Computed values

monoclinic NbTlOBr4 in C2, isolated sheet, 1 layer / DFT (r2SCAN) / calculated band gap: 1.47 eV